Simulation summary

NiCo6Ge in P-6m2, -1.5% biaxial strain in the (0001) plane by r²SCAN → near-Fermi-level density of states (DOS, window half-width ≈ 0.2 eV) 0.815 states/eV per atom, degree of spin polarisation around EF -61.14 %, largest atomic spin magnetic moment 1.807 μ_B, total energy per atom referenced to zero strain 7.188 meV atom⁻¹, direction-averaged in-plane stress σip (positive for tension) -6.942 GPa
Fe2Pt2Pd5 in No. 12, antiferromagnetic order between adjacent (110) planes by r²SCAN (remark: doubtful: it includes the strain energy of another functional's geometry) → relative energy vs. the run started from ferromagnetic order 168.9 meV per Fe atom
FePd7 in No. 139 by LDA → near-Fermi-level density of states (DOS, window half-width ≈ 0.2 eV) 2.287 states/eV per atom, largest atomic spin magnetic moment 0.000 μ_B, degree of spin polarisation around EF -22.91 %
Sr2ZrTaO6 in No. 225, ε_[110] = -0.5%, uniaxial by HSE12s → calculated band gap 0.0 eV
Mn2Fe5Al in No. 139 by PBEsol → C33 236.9 GPa, C44 178.1 GPa, largest atomic spin magnetic moment 2.449 μ_B, ν (Hill average) 0.324, polycrystalline longitudinal sound velocity 6.380 km s⁻¹, vt (polycrystal) 3.259 km s⁻¹
T′-lanthanum copper oxide, [100]–[001] shear strain: +1.2% by SCAN → near-Fermi-level density of states (DOS, window half-width ≈ 0.2 eV) 0.106 states/eV per atom
In5BP3Sb3 in No. 156 by r²SCAN → D_calc 5.153 g/cc, average nearest-neighbor distance 2.530 Å, cell parameter a 4.286 Å, cell length c 21.13 Å, mean distance between the boron site and the 4 closest atoms 2.382 Å
Mg2RhAl3 in No. 166 by HSE06 → enthalpy of formation -0.5 eV per atom
Cd6SnS3Se4 in No. 8, (001) plane strained biaxially by +2%, remaining dimensions unchanged by r²SCAN → total energy per atom referenced to zero strain 7.533 meV atom⁻¹, direction-averaged in-plane stress σip (positive for tension) 2.870 GPa
Ga2SeS in R3m, +2% biaxial strain in the (0001) plane by HSE06@PBE → calculated direct gap Eg,dir 1.570 eV
YInPb2O7 in No. 74 by HSE06 → calculated direct gap Eg,dir 1.558 eV, harmonic average of the effective mass of holes over crystal directions 0.894 m0
Ca2Al3Ga5 in No. 38 by r²SCAN+SOC → near-Fermi-level density of states (DOS, window half-width ≈ 0.2 eV) 0.217 states/eV per atom, total energy with respect to the C222-ordered phase 65.97 meV atom⁻¹
Bi2Sb2STe5 in No. 160 by rev-vdW-DF2 → V/N 32 Å^3/atom
Pb3SeSTe in No. 15 by B3PW91 → calculated band gap 1.2 eV
Cs2PtF5 in No. 123 by r²SCAN → D_calc 5.198 g/cc, average nearest-neighbor distance 2.310 Å, cell parameter a 6.334 Å, cell length c 4.426 Å, mean distance between the cesium site and the 10 closest atoms 3.160 Å
TiMnS8 in No. 89 by LDA → C33 187.3 GPa, C44 30.00 GPa, ν (Hill average) 0.246, polycrystalline longitudinal sound velocity 6.452 km s⁻¹, vt (polycrystal) 3.744 km s⁻¹, θD^el 488.9 K
Sc2AlCo3 in R-3m by r²SCAN → near-Fermi-level density of states (DOS, window half-width ≈ 0.2 eV) 1.092 states/eV per atom, G_Hill 55.39 GPa, Hill-averaged Young's modulus 147.8 GPa, C11 247.5 GPa, C12 85.78 GPa, C13 111.2 GPa
CaCu2As2 in P4/nmm by r²SCAN → near-Fermi-level density of states (DOS, window half-width ≈ 0.2 eV) 0.279 states/eV per atom
HfTiNi2Si2 in No. 38, +1.5% biaxial strain parallel to (001) by r²SCAN → cell parameter a 3.668 Å, unit cell dimension b 3.564 Å, cell length c 13.39 Å, D_calc 7.585 g/cc, average nearest-neighbor distance 2.506 Å, shortest center-to-vertex distance in the Ti coordination polyhedron 2.401 Å
SrCu3Ge4O12 in No. 204, +1% biaxial strain parallel to (001) by r²SCAN → V/N 10 Å^3/atom
TaTi3C2Ge2 in No. 25, ε_[001] = +0.8%, uniaxial by r²SCAN → total energy per atom referenced to zero strain 0.643 meV atom⁻¹, σ_uniaxial (tensile > 0) 1.986 GPa
MgK2SiTeSe3 in Cm by PET-OMat-S (machine-learned potential) → V/N 30 Å^3/atom
Cd4MgS5 in No. 119 by PET-MAD-S 1.6+D3(BJ) (machine-learned potential) (remark: without LO-TO splitting) → maximum zone-center phonon frequency (no LO-TO splitting) 365 1/cm
TiRuNi2Si5 in No. 156 by r²SCAN → near-Fermi-level density of states (DOS, window half-width ≈ 0.2 eV) 0.283 states/eV per atom